Calculated properties

## Mg2Pb2SnSe5 in I4/mmm
PET-OMAD-S (machine-learned potential) results
Voigt–Reuss–Hill shear modulus: 18.82 GPa
aggregate Young's modulus Y (VRH): 50.07 GPa
elastic stiffness coefficient c11: 80.44 GPa
elastic stiffness coefficient c12: 50.33 GPa
elastic stiffness coefficient c13: 17.14 GPa
elastic stiffness coefficient c33: 112.0 GPa